DFT results

Compound; Symmetry; Case; Theory; Remark; Result
Ir(acac)(CO)₂(ads) → Ir(CH₃C(O)CC(CH₃)O)(CO)₂(ads) + H(ads) on Ir(111) at a preadsorbed Zn coverage of 15.5 nm⁻²; -; 1.61 nm² cell, acac: acetylacetonate; rev-vdW-DF2; "this method missed its lab check on clean surfaces' barriers; it binds differently on the clean surface"; energy of the transition state less that on the clean surface, both relative to the gas 3.96 eV
bare Pt(111) substrate; -; ordered monolayer of the sulfonic acid C12H26O3S (R-SO3H → RSO3* + ½ H2, R = dodecyl), coverage 3.75 molecules nm⁻², 1 per surface cell; rev-vdW-DF2; "this kind of calculation missed its lab check; such tilts were far too large"; tilt of the tails from the surface normal 47 degrees
hydroxylated MgO(111) surface (13.1 bridging OH per nm²) after adsorption of 6.6 HCl per nm²; -; 0.92 nm² surface cell; r2SCAN+rVV10; a rebuilt layer, which a real surface needn't reach; "mean Bader charge before the modification (lifted surface Mg bonded to 2 Cl of the added atoms) 1.75 e; mean Bader charge after the modification (lifted surface Mg bonded to 2 Cl of the added atoms) 1.75 e; mean length of the intact back bonds to O before the modification (lifted surface Mg bonded to 2 Cl of the added atoms) 2.015 Å; mean length of the intact back bonds to O after the modification (lifted surface Mg bonded to 2 Cl of the added atoms) 1.986 Å"
the reaction CH3OH* → CH3* + OH* on Rh(211) precovered with 1.7 (Cp) per nm²; -; 1.78 nm² cell; RPBE//rev-vdW-DF2; "not checked against measurements; the search may have missed a lower arrangement of the layer"; reaction energy (each species adsorbed separately) -0.92 eV
breakdown of Al(CH₃)₃* into Al(CH₃)₂* and CH₃* on an Mo(321) surface carrying a preadsorbed Al layer of 5.4 atoms per nm²; -; surface cell area 1.11 nm²; harmonic transition-state theory on r2SCAN+rVV10//rev-vdW-DF2; "the same calculation in rev-vdW-DF2 missed its lab check on clean surfaces' barriers; the barrier may be too low, as DFT didn't follow the whole path; may be too fast, as any rise to the separated fragments isn't counted"; log10 of the reaction probability per collision from the gas (300 °C) 0.0
cubic BAs; F-43m; C on As's site next to Si on B's site, in its lowest form at each charge; r2SCAN; not checked against measurements; "relaxation volume (charge 0) -4.7 Å³; slope of the formation energy with tensile biaxial strain in the (001) plane (charge 0) 64 meV/%; slope of the formation energy with tensile strain under uniaxial stress along [110] (charge 0, minimum over orientations) 26 meV/%; slope of the formation energy with tensile strain under uniaxial stress along [110] (charge 0, maximum over orientations) 37 meV/%"
layered hexagonal (held flat) AlN with Mg on 12.5% of the cation sites and Hf on 12.5% of the cation sites, with the dopants confined to every second basal plane; -; stress-free, Al36Mg6Hf6N48 cell; r2SCAN; not checked against measurements; "lattice constant a 3.389 Å; lattice constant c 4.257 Å"
amorphous GaF3; -; reaction Ga* + 3 F* + 2 H(Me2amd)(g) → Ga vacancy + GaF(Me2amd)2(g) + 2 HF(g) (Me2amd = N,N'-dimethylacetamidinate) at a top Ga atom (originally bonded to 5 F), 1.39 nm² cell; rev-vdW-DF2//r2SCAN+rVV10; "r2SCAN+rVV10 missed its lab check on which materials etch; one site of one small amorphous model"; overall reaction energy per atom removed 2.05 eV
attack of water on silicon (modeled by the Si(SiH₃)(OH)₂-H cluster), aided by NH₃(aq), with rupture of the Si–H bond; -; 3 extra explicit H2O, [etchant] = 1 M, associative alternative to the lowest pathway found; ωB97M-V/SMD//B3LYP-D4; this method missed its lab check; Gibbs energy barrier at 25 °C (largest rise from the reactants or any minimum reached first) 71.1 kJ/mol
otherwise H-covered Si(110); -; "reaction SnCl3* + H* → SnCl2* + HCl(g) (elimination from an adsorbed fragment; the group's Cl leaves with the other site's H, and its Sn atom bonds to that site) at two bonded surface atoms (Ge-SnCl3 and Ge-H), 1.25 nm² cell"; r2SCAN+rVV10; -; zero-point correction to the reaction energy (to the separated products) -0.05 eV
Si(OH)₃-NHSi(OH)₃ + H2O reaction in aqueous solution (Si–N cleavage, silicon nitride cluster model); -; 3 further explicit waters, in pure water, a second alternative to the lowest path found, associative path; ωB97M-V/C-PCM//B3LYP-D4; "this method missed its lab check; ωB97M-V's Si-N barriers are far below those from measured etch rates"; Gibbs energy barrier at 25 °C (largest rise from the reactants or any minimum reached first) 88.0 kJ/mol
hydroxylated monoclinic ZrO₂ (-111) facet with 4.5 μ-OH groups per nm²; -; "surface O atom (bonded to 3 Zr, and to Zr of the adsorbate; 1.0 Å below the adsorbate-free surface's top heavy atom) beside the adsorbed product of the step O-Zr(NMe2)3* → O-Zr(NMe2)(NMeCH2)* + HNMe2 (earlier: Zr(NMe2)4 binds at O-H and loses NMe2 as HNMe2), coverage 0.75 × 10¹⁴ cm⁻²"; r2SCAN on r2SCAN+rVV10 geometries; the product may have lower forms; "Bader charge of O (ground state) -1.34 e; Bader charge of O (with the core hole, counting its charge) -0.84 e"
the gas-phase dissociation Y(NEtMe)2(OH)⁻ → Y(NEtMe)(OH)⁻ + NEtMe; -; -; ωB97M-V//ωB97X-D3(BJ); not checked against measurements; dissociation energy at 0 K 3.06 eV
hafnium(IV) oxide; -; primary knock-on oxygen atom, 192-atom monoclinic baddeleyite cell at 0 K, a < b < c setting, β = 99°, one event with 42.8 eV transferred to an atom bound to 4 Hf, knocked approximately 3° away from [100] and 61° away from a bonded neighbour, with the O atom 2.8 Å ahead lying 1.1 Å off the initial line of flight; r2SCAN molecular dynamics; -; "kinetic energy of the struck atom (at 2.48 fs) 41.35 eV; kinetic energy of the struck atom (at 3.97 fs) 39.39 eV; kinetic energy of the struck atom (at 5.49 fs) 36.59 eV; kinetic energy of the struck atom (at 8.14 fs) 31.05 eV; kinetic energy of the struck atom (at 12.19 fs) 26.70 eV; kinetic energy of the struck atom (at 18.66 fs) 20.55 eV"
additional B atom in a-Ta₄N₅; -; in one cell, at the most stable site, with nearby atoms N 1.46, Ta 2.15, Ta 2.22, Ta 2.29, Ta 2.30 Å away; r2SCAN; a learned potential made the glass; "vibrational frequency of B in the fixed host (lowest of three modes) 495 cm⁻¹; vibrational frequency of B in the fixed host (middle of three modes) 653 cm⁻¹; vibrational frequency of B in the fixed host (highest of three modes) 968 cm⁻¹"
an O vacancy holding one H in amorphous In-Y oxide (In:Y = 5:1); -; charge -1, with H bonded to In at 1.88 Å, In at 1.93 Å, and 2.35 Å from the nearest O; r2SCAN; "a learned potential made the glass; this method's wavenumbers just missed their lab check"; "highest harmonic wavenumber of H 1246 cm-1; Bader charge of H -0.45 e"
SiHCl₃ on clean β-Si₃N₄(0001); -; non-dissociative adsorption, θ = 0.67 nm⁻²; HSE06-D3//r2SCAN+rVV10; "not checked against measurements; the surface is metastable, as it has a lower form; at best metastable, as a reacted form is lower in r2SCAN+rVV10"; adsorption energy (negative if bound) -3.58 eV
gas-phase dissociative ionization e⁻ + VEt4 → VEt3⁺ (rearranged) + C2H5 + 2 e⁻; -; -; r2SCAN-D4//ωB97X-D3(BJ); not checked against measurements; thermochemical threshold energy at 0 K 8.02 eV
wurtzite ZnO with Ca on 25% of the cation sites; -; (0001) film at -2% biaxial strain, one quasi-random Zn36Ca12O48 cell, single domain; r2SCAN+rVV10; not checked against measurements; "elastic constant C11 167 GPa; elastic constant C12 115 GPa; elastic constant C13 105 GPa; elastic constant C33 163 GPa; elastic constant C44 26 GPa"
gaseous Al(CH3)(OH)Cl; -; -; ωB97X-D3(BJ); -; dipole moment 0.76 D
a-Ga-Zn-O (cation ratio Ga:Zn = 1:2); -; O atom (of those within 4 Å) whose 1s level changes most at an O vacancy (charge +2); r2SCAN with a full core hole; "such values missed their lab check; a learned potential made the glass; most sites include a lasting rearrangement of the glass"; "onset of the O K-edge absorption (where the cross-section reaches 0.25 Mb, with 1 eV broadening, calibrated to ZnO's measured peak, mean over the 6 sites where it's bonded to 1 Ga and 2 Zn) 531.77 eV; onset of the O K-edge absorption (where the cross-section reaches 0.25 Mb, with 1 eV broadening, calibrated to ZnO's measured peak, mean over the 10 sites where it's bonded to 1 Ga and 3 Zn) 532.25 eV; centroid of the O K-edge absorption (over 528 to 548 eV, with 1 eV broadening, calibrated to ZnO's measured peak, mean over 31 sites) 538.62 eV; centroid of the O K-edge absorption (over 528 to 548 eV, with 1 eV broadening, calibrated to ZnO's measured peak, lowest of 31 sites) 538.13 eV; centroid of the O K-edge absorption (over 528 to 548 eV, with 1 eV broadening, calibrated to ZnO's measured peak, highest of 31 sites) 539.08 eV; scatter (1σ) of the centroid of the O K-edge absorption (over 31 sites) 0.22 eV"
O vacancy with added 2 F near the interface of SiO2 on the polar faces of 4H-SiC; -; 0.7 Å into a-SiO₂ from interface 2 (a-SiO₂ on C-face (000-1) 4H-SiC); HSE06; "one site in one model; its depth differs with its charge; not checked against measurements"; "binding energy (positive if bound) relative to 2 free F atoms (charge -1 before and after) 9.73 eV; binding energy (positive if bound) relative to 2 free F atoms (Fermi level at the CBM of 4H-SiC) 9.54 eV"
amorphous SiO₂ sandwiched between W(110) electrodes with 1.8 additional O atoms/nm²; -; "O atom (bonded to 1 Si at 1.64 Å and 2 W at 2.05 to 2.24 Å; 2.1 Å from the defect's centre; 1.3 Å outside the electrode's outer plane) at a W vacancy (in the electrode's outer plane) in a stack"; PBEsol ΔSCF on r2SCAN geometries; "atoms' shifts narrowly missed their lab check; one small model of the interface; the stack has a lower, rebuilt form"; "core-level O 1s binding-energy shift (relative to the same atom without the defect) -0.48 eV; initial-state part of the O 1s shift (relative to the same atom without the defect) -0.59 eV; final-state (screening) part of the O 1s shift (relative to the same atom without the defect) 0.11 eV"
amorphous In-Ga oxide (In:Ga = 1:5); -; Ga atom (bonded to 4 O at 1.81 to 1.88 Å) (the higher in coupling of 2 such), defect-free, quenched sample 6; LAK on r2SCAN geometries; "such values missed their lab check; a learned potential made the glass"; quadrupole coupling C_Q of ⁷¹Ga 22.3 MHz